Relaxed structures from a DFT study of Ru at the coincidence interface of Ir(111) with Ti(0001)

They can include metastable forms and reference structures, such as a clean host or a free molecule. Learned potentials proposed many of the starting structures, and made any amorphous part.

A slab (Ir95RuTi52, net moment 14.1 μB), relaxed in r2SCAN with the first 29 atoms held:
148
Lattice="10.8748 0 0 -5.4374 9.4178 0 0 0 33.02" pbc="T T F"
Ti -0.003 6.283 13.247
Ti 9.043 0.296 13.292
Ti 1.164 1.442 13.292
Ti 4.13 2.063 13.284
Ti 7.022 2.554 13.284
Ti -1.007 3.311 13.296
Ti 2.098 4.223 13.311
Ti 5.151 4.813 13.284
Ti -2.836 5.494 13.311
Ti 3.072 6.899 13.296
Ti 6.096 7.692 13.292
Ti -2.074 8.638 13.296
Ti 0.731 9.131 13.311
Ir 4.12 0.722 15.404
Ir 6.867 0.849 15.409
Ir 2.732 3.05 15.409
Ir 5.435 3.143 15.382
Ir 0.083 3.153 15.443
Ir 8.189 3.216 15.404
Ir -1.328 5.503 15.405
Ir 1.335 5.525 15.405
Ir 3.995 5.492 15.404
Ir 6.705 5.531 15.409
Ir -2.756 7.773 15.443
Ir -0.016 7.82 15.405
Ir 2.665 7.922 15.443
Ir 1.378 0.697 15.53
Ir 9.582 0.853 15.53
Ir 5.344 7.88 15.53
Ti -0.003 0.006 6.511
Ti 2.904 0.749 6.529
Ti 5.838 1.455 6.531
Ti 8.776 2.151 6.53
Ti 0.826 2.903 6.497
Ti 3.769 3.641 6.53
Ti 6.698 4.34 6.531
Ti -1.257 5.069 6.498
Ti 1.677 5.806 6.499
Ti 4.625 6.535 6.53
Ti -3.345 7.258 6.497
Ti -0.428 7.979 6.499
Ti 2.512 8.693 6.497
Ti -0.003 6.284 8.647
Ti 9.205 0.447 8.68
Ti 1.213 1.228 8.679
Ti 4.167 1.94 8.685
Ti 7.112 2.65 8.685
Ti -0.853 3.387 8.659
Ti 2.064 4.104 8.656
Ti 5.025 4.843 8.685
Ti -2.924 5.585 8.656
Ti 2.931 6.997 8.659
Ti 5.886 7.758 8.68
Ti -2.087 8.469 8.659
Ti 0.853 9.164 8.656
Ti 2.873 0.749 11.038
Ti 5.811 1.422 11.046
Ti 8.79 2.123 11.037
Ti 0.837 2.975 11.012
Ti 3.755 3.678 11.046
Ti 6.737 4.332 11.047
Ti -1.243 5.042 10.996
Ti 1.693 5.83 10.996
Ti 4.64 6.56 11.038
Ti -3.288 7.21 11.013
Ti -0.458 7.979 10.996
Ti 2.442 8.665 11.012
Ti -0.003 0.005 11.075
Ir 5.451 0.017 17.704
Ir 8.162 0.047 17.726
Ir 1.389 2.331 17.727
Ir 4.093 2.348 17.708
Ir -1.35 2.399 17.728
Ir 6.795 2.379 17.708
Ir 0.018 4.713 17.701
Ir 2.72 4.694 17.705
Ir 5.417 4.704 17.708
Ir 8.135 4.721 17.705
Ir -1.373 7.051 17.701
Ir 1.348 7.086 17.701
Ir 4.036 7.059 17.729
Ir 6.754 7.054 17.726
Ir -2.692 9.392 17.728
Ir -0.002 0.004 17.76
Ir 0.003 1.577 19.937
Ir 2.732 1.56 19.922
Ir 5.445 1.572 19.922
Ir 8.16 1.593 19.922
Ir -1.359 3.943 19.923
Ir 1.359 3.921 19.924
Ir 4.071 3.922 19.922
Ir 6.793 3.937 19.922
Ir -2.727 6.287 19.924
Ir -0.001 6.283 19.92
Ir 2.704 6.277 19.923
Ir 5.418 6.278 19.922
Ir -4.078 8.632 19.937
Ir -1.349 8.629 19.923
Ir 1.365 8.641 19.924
Ir 4.072 8.64 19.937
Ir 4.077 0.789 22.147
Ir 6.798 0.789 22.148
Ir 2.716 3.141 22.148
Ir 5.436 3.143 22.142
Ir 8.154 3.144 22.147
Ir 4.077 5.497 22.147
Ir 6.794 5.5 22.148
Ir 1.354 0.784 22.158
Ir 9.52 0.787 22.158
Ir -0.001 3.144 22.152
Ir -1.361 5.498 22.151
Ir 1.358 5.498 22.151
Ir -2.719 7.851 22.152
Ir -0.001 7.853 22.151
Ir 2.716 7.851 22.152
Ir 5.435 7.858 22.158
Ru -0.001 0.005 24.37
Ir 2.707 0.003 24.356
Ir 5.438 0.005 24.355
Ir 8.167 0.005 24.357
Ir -1.354 2.35 24.356
Ir 1.353 2.347 24.357
Ir 4.076 2.357 24.356
Ir 6.798 2.359 24.356
Ir -2.722 4.714 24.355
Ir -0.001 4.711 24.359
Ir 2.718 4.711 24.355
Ir 5.434 4.714 24.356
Ir -4.087 7.078 24.357
Ir -1.362 7.069 24.359
Ir 1.36 7.067 24.359
Ir 4.081 7.077 24.356
Ir -0.001 1.563 26.522
Ir 2.715 1.571 26.527
Ir 5.439 1.571 26.525
Ir 8.159 1.572 26.527
Ir -1.362 3.93 26.525
Ir 1.357 3.927 26.527
Ir 4.075 3.927 26.525
Ir 6.797 3.931 26.525
Ir -2.719 6.285 26.526
Ir -0.001 6.283 26.527
Ir 2.718 6.279 26.526
Ir 5.436 6.286 26.527
Ir -4.088 8.642 26.521
Ir -1.357 8.638 26.526
Ir 1.36 8.635 26.526
Ir 4.086 8.642 26.522

A slab (Ir95RuTi52, net moment 14.1 μB), relaxed in r2SCAN with the first 29 atoms held:
148
Lattice="10.8748 0 0 -5.4374 9.4178 0 0 0 33.02" pbc="T T F"
Ti -0.003 6.283 13.247
Ti 9.043 0.296 13.292
Ti 1.164 1.442 13.292
Ti 4.13 2.063 13.284
Ti 7.022 2.554 13.284
Ti -1.007 3.311 13.296
Ti 2.098 4.223 13.311
Ti 5.151 4.813 13.284
Ti -2.836 5.494 13.311
Ti 3.072 6.899 13.296
Ti 6.096 7.692 13.292
Ti -2.074 8.638 13.296
Ti 0.731 9.131 13.311
Ir 4.12 0.722 15.404
Ir 6.867 0.849 15.409
Ir 2.732 3.05 15.409
Ir 5.435 3.143 15.382
Ir 0.083 3.153 15.443
Ir 8.189 3.216 15.404
Ir -1.328 5.503 15.405
Ir 1.335 5.525 15.405
Ir 3.995 5.492 15.404
Ir 6.705 5.531 15.409
Ir -2.756 7.773 15.443
Ir -0.016 7.82 15.405
Ir 2.665 7.922 15.443
Ir 1.378 0.697 15.53
Ir 9.582 0.853 15.53
Ir 5.344 7.88 15.53
Ti 0.001 0.012 6.511
Ti 2.907 0.755 6.529
Ti 5.841 1.461 6.531
Ti 8.779 2.157 6.53
Ti 0.83 2.91 6.497
Ti 3.773 3.647 6.531
Ti 6.701 4.346 6.531
Ti -1.254 5.076 6.498
Ti 1.68 5.813 6.499
Ti 4.628 6.541 6.531
Ti -3.342 7.264 6.496
Ti -0.425 7.985 6.5
Ti 2.516 8.699 6.497
Ti 0 6.288 8.648
Ti 9.208 0.452 8.68
Ti 1.216 1.233 8.68
Ti 4.17 1.944 8.685
Ti 7.114 2.654 8.685
Ti -0.851 3.392 8.659
Ti 2.067 4.109 8.656
Ti 5.028 4.848 8.685
Ti -2.922 5.591 8.656
Ti 2.933 7.002 8.66
Ti 5.889 7.763 8.68
Ti -2.085 8.474 8.659
Ti 0.855 9.169 8.656
Ti 2.874 0.751 11.037
Ti 5.813 1.424 11.047
Ti 8.791 2.125 11.037
Ti 0.837 2.978 11.011
Ti 3.756 3.68 11.046
Ti 6.739 4.334 11.047
Ti -1.243 5.043 10.996
Ti 1.694 5.832 10.996
Ti 4.642 6.562 11.037
Ti -3.287 7.212 11.012
Ti -0.457 7.981 10.996
Ti 2.442 8.667 11.013
Ti -0.002 0.007 11.075
Ir 5.45 0.016 17.704
Ir 8.163 0.046 17.727
Ir 1.389 2.33 17.727
Ir 4.092 2.347 17.707
Ir -1.349 2.398 17.729
Ir 6.794 2.379 17.712
Ir 0.018 4.712 17.7
Ir 2.72 4.693 17.703
Ir 5.416 4.704 17.707
Ir 8.135 4.721 17.704
Ir -1.373 7.05 17.701
Ir 1.348 7.086 17.7
Ir 4.035 7.058 17.729
Ir 6.754 7.053 17.728
Ir -2.693 9.391 17.73
Ir -0.002 0.003 17.76
Ir 0.003 1.577 19.937
Ir 2.728 1.558 19.927
Ir 5.445 1.572 19.919
Ir 8.16 1.591 19.925
Ir -1.359 3.943 19.922
Ir 1.358 3.921 19.923
Ir 4.07 3.921 19.92
Ir 6.792 3.936 19.919
Ir -2.726 6.286 19.925
Ir -0.002 6.282 19.92
Ir 2.703 6.276 19.923
Ir 5.417 6.28 19.928
Ir -4.078 8.631 19.938
Ir -1.349 8.627 19.924
Ir 1.364 8.639 19.923
Ir 4.072 8.638 19.937
Ir 4.081 0.789 22.141
Ir 6.795 0.787 22.147
Ir 9.51 0.791 22.146
Ir 2.716 3.14 22.148
Ir 5.435 3.142 22.14
Ir 8.152 3.144 22.146
Ir 4.075 5.495 22.148
Ir 6.794 5.495 22.141
Ir 1.36 0.785 22.156
Ir -0.002 3.144 22.152
Ir -1.362 5.497 22.151
Ir 1.356 5.497 22.151
Ir -2.719 7.849 22.156
Ir 2.715 7.849 22.152
Ir 5.435 7.849 22.156
Ir -0.004 7.85 22.151
Ir 5.435 0.003 24.355
Ir 8.154 0.005 24.354
Ir 1.358 2.357 24.361
Ir 4.077 2.354 24.352
Ir 6.794 2.359 24.358
Ir 9.512 2.357 24.354
Ir -0.004 4.711 24.361
Ir 2.716 4.709 24.359
Ir 5.435 4.711 24.353
Ir 8.15 4.713 24.355
Ir -4.082 7.073 24.38
Ir -1.36 7.065 24.363
Ir 1.356 7.065 24.361
Ir 4.073 7.064 24.361
Ir -5.434 9.417 24.378
Ir -2.726 9.415 24.379
Ir 0 1.571 26.528
Ir 2.715 1.571 26.528
Ir 5.435 1.57 26.527
Ir 8.157 1.57 26.527
Ir -1.364 3.927 26.531
Ir 1.355 3.924 26.532
Ir 4.076 3.924 26.529
Ir 6.793 3.931 26.527
Ir -2.721 6.286 26.53
Ir -0.003 6.281 26.533
Ir 2.718 6.279 26.532
Ir 5.433 6.283 26.528
Ru -4.08 8.636 26.506
Ir -1.361 8.635 26.529
Ir 1.36 8.634 26.532
Ir 4.077 8.633 26.528
